Simulation summary

Crystal & Symmetry & Case & Theory & Result \\
\hline
Au3Sb2Sn2 & C2/m & tin-119 Mössbauer spectra & r2SCAN+rVV10 & Sn IS vs. CaSnO3 or SnO2 2.53 mm/s; quadrupole splitting (QS) at the Sn site 0.43 mm/s; principal EFG component V_zz at the Sn site -5.17 ×10²¹ V/m²; EFG asymmetry (Sn) 0.22 \\
SbSn3Te4Y8 & R-3m & tin-119 Mössbauer spectra & r2SCAN+rVV10 & Sn IS vs. CaSnO3 or SnO2 1.86 mm/s; quadrupole splitting (QS) at the Sn site -0.10 mm/s; principal EFG component V_zz at the Sn site 1.15 ×10²¹ V/m²; EFG asymmetry (Sn) 0.28 \\
Au5GeSn & P4/mmm & tin-119 Mössbauer spectra & r²SCAN & Sn IS vs. CaSnO3 or SnO2 2.46 mm/s; quadrupole splitting (QS) at the Sn site 0.43 mm/s; principal EFG component V_zz at the Sn site -5.14 ×10²¹ V/m²; EFG asymmetry (Sn) 0.00 \\
Rb2BaSnTe4 & I-42m & 119Sn Mössbauer spectrum & r2SCAN+rVV10 & Sn IS vs. CaSnO3 or SnO2 1.78 mm/s; quadrupole splitting (QS) at the Sn site 0.00 mm/s; principal EFG component V_zz at the Sn site 0.036 ×10²¹ V/m²; EFG asymmetry (Sn) 0.00 \\
Ga3Pt4SnSr2 & P-4m2 & tin-119 Mössbauer spectra & r²SCAN & Sn IS vs. CaSnO3 or SnO2 1.71 mm/s; quadrupole splitting (QS) at the Sn site 0.64 mm/s; principal EFG component V_zz at the Sn site -7.73 ×10²¹ V/m²; EFG asymmetry (Sn) 0.00 \\
Pt9SnY2 & P4/mmm & tin-119 Mössbauer spectra & r²SCAN & Sn IS vs. CaSnO3 or SnO2 1.46 mm/s; quadrupole splitting (QS) at the Sn site 0.06 mm/s; principal EFG component V_zz at the Sn site -0.70 ×10²¹ V/m²; EFG asymmetry (Sn) 0.00 \\
Sc2Zn5Sn & Cmcm & 119Sn Mössbauer spectrum & r²SCAN & Sn IS vs. CaSnO3 or SnO2 1.70 mm/s; quadrupole splitting (QS) at the Sn site 0.16 mm/s; principal EFG component V_zz at the Sn site -1.87 ×10²¹ V/m²; EFG asymmetry (Sn) 0.18 \\
F6PtSn & C2/m & tin-119 Mössbauer spectra & r2SCAN+rVV10 & Sn IS vs. CaSnO3 or SnO2 -0.10 mm/s; quadrupole splitting (QS) at the Sn site 1.83 mm/s; principal EFG component V_zz at the Sn site -22.1 ×10²¹ V/m²; EFG asymmetry (Sn) 0.06 \\
PdSnY2 & P2_1/m & tin-119 Mössbauer spectra & r²SCAN & Sn IS vs. CaSnO3 or SnO2 1.80 mm/s; quadrupole splitting (QS) at the Sn site 0.33 mm/s; principal EFG component V_zz at the Sn site -4.02 ×10²¹ V/m²; EFG asymmetry (Sn) 0.16 \\
Gd2SnH2 & I4/mmm & 119Sn Mössbauer spectrum & r²SCAN & Sn IS vs. CaSnO3 or SnO2 1.83 mm/s; quadrupole splitting (QS) at the Sn site -0.61 mm/s; principal EFG component V_zz at the Sn site 7.24 ×10²¹ V/m²; EFG asymmetry (Sn) 0.34 \\
CoLa2SnY & P4/mmm & tin-119 Mössbauer spectra & r²SCAN & Sn IS vs. CaSnO3 or SnO2 1.78 mm/s; quadrupole splitting (QS) at the Sn site -0.08 mm/s; principal EFG component V_zz at the Sn site 0.96 ×10²¹ V/m²; EFG asymmetry (Sn) 0.00 \\
La2MgSn & Fm-3m & tin-119 Mössbauer spectra & r²SCAN & Sn IS vs. CaSnO3 or SnO2 2.00 mm/s; quadrupole splitting (QS) at the Sn site 0.00 mm/s \\
Sn2Te3 & Pnma & tin-119 Mössbauer spectra & r2SCAN+rVV10 & Sn IS vs. CaSnO3 or SnO2 3.47 mm/s; quadrupole splitting (QS) at the Sn site 0.42 mm/s; principal EFG component V_zz at the Sn site -4.57 ×10²¹ V/m²; EFG asymmetry (Sn) 0.78 \\
Ge3Pd4SnY2 & P-4m2 & tin-119 Mössbauer spectra & r²SCAN & Sn IS vs. CaSnO3 or SnO2 1.74 mm/s; quadrupole splitting (QS) at the Sn site 1.10 mm/s; principal EFG component V_zz at the Sn site -13.3 ×10²¹ V/m²; EFG asymmetry (Sn) 0.00 \\
NNi2Sn2Sr2 & C2/m & tin-119 Mössbauer spectra & r²SCAN & Sn IS vs. CaSnO3 or SnO2 1.99 mm/s; quadrupole splitting (QS) at the Sn site -1.12 mm/s; principal EFG component V_zz at the Sn site 13.5 ×10²¹ V/m²; EFG asymmetry (Sn) 0.06 \\
AgIn6Sn2 & C2/m & tin-119 Mössbauer spectra & r²SCAN & Sn IS vs. CaSnO3 or SnO2 2.62 mm/s; quadrupole splitting (QS) at the Sn site 0.56 mm/s; principal EFG component V_zz at the Sn site -6.74 ×10²¹ V/m²; EFG asymmetry (Sn) 0.05 \\
BS4SbSn & P2_1 & tin-119 Mössbauer spectra & r2SCAN+rVV10 & Sn IS vs. CaSnO3 or SnO2 3.51 mm/s; quadrupole splitting (QS) at the Sn site 1.02 mm/s; principal EFG component V_zz at the Sn site -12.1 ×10²¹ V/m²; EFG asymmetry (Sn) 0.30 \\
SrFe2Sn2 & Pmmn & 119Sn Mössbauer spectrum & r²SCAN & Sn IS vs. CaSnO3 or SnO2 1.85 mm/s; quadrupole splitting (QS) at the Sn site -1.29 mm/s; principal EFG component V_zz at the Sn site 15.6 ×10²¹ V/m²; EFG asymmetry (Sn) 0.04 \\
Au6Ba2CuSn & C2/m & tin-119 Mössbauer spectra & r²SCAN & Sn IS vs. CaSnO3 or SnO2 1.62 mm/s; quadrupole splitting (QS) at the Sn site -0.46 mm/s; principal EFG component V_zz at the Sn site 5.41 ×10²¹ V/m²; EFG asymmetry (Sn) 0.32 \\
MgNi3Sn3 & R-3 & 119Sn Mössbauer spectrum & r²SCAN & Sn IS vs. CaSnO3 or SnO2 1.72 mm/s; quadrupole splitting (QS) at the Sn site 1.21 mm/s; principal EFG component V_zz at the Sn site -13.6 ×10²¹ V/m²; EFG asymmetry (Sn) 0.68 \\
ThZr2Sn & Cmcm & 119Sn Mössbauer spectrum & r²SCAN & Sn IS vs. CaSnO3 or SnO2 1.74 mm/s; quadrupole splitting (QS) at the Sn site 0.01 mm/s; principal EFG component V_zz at the Sn site -0.145 ×10²¹ V/m²; EFG asymmetry (Sn) 0.75 \\
La2P3Rh4Sn & P-4m2 & tin-119 Mössbauer spectra & r²SCAN & Sn IS vs. CaSnO3 or SnO2 1.89 mm/s; quadrupole splitting (QS) at the Sn site 1.81 mm/s; principal EFG component V_zz at the Sn site -21.8 ×10²¹ V/m²; EFG asymmetry (Sn) 0.00 \\
CuScSnSe3 & Cmcm & 119Sn Mössbauer spectrum & r²SCAN & Sn IS vs. CaSnO3 or SnO2 3.94 mm/s; quadrupole splitting (QS) at the Sn site 0.30 mm/s; principal EFG component V_zz at the Sn site -3.56 ×10²¹ V/m²; EFG asymmetry (Sn) 0.35 \\
MnNiRuSn & F-43m & tin-119 Mössbauer spectra & r²SCAN & Sn IS vs. CaSnO3 or SnO2 1.25 mm/s; quadrupole splitting (QS) at the Sn site 0.00 mm/s \\